Calculated properties

r2SCAN gives AuLaSi in Immm, no. 71 a mean Bader basin volume (La) of 22.0 Å³, a mean Bader basin volume (Au) of 26.6 Å³ and a mean Bader basin volume (Si) of 21.4 Å³.
r2SCAN+U predicts that O8P2SnV in P2_1/m, no. 11 has a largest spin moment within a sphere of 2.23 μB.